formula & space group & functional & interband imaginary permittivity ε″ at 3 eV & interband imaginary permittivity ε″ at 5 eV \\
\hline
Au6 Si1 Sr2 & Fm$\bar{3}$m, #225 & DFT (r2SCAN) & 6.1 & 4.1 \\
Ga2 Li1 Pd1 & Fm$\bar{3}$m, #225 & DFT (r2SCAN) & 17 & 5.9 \\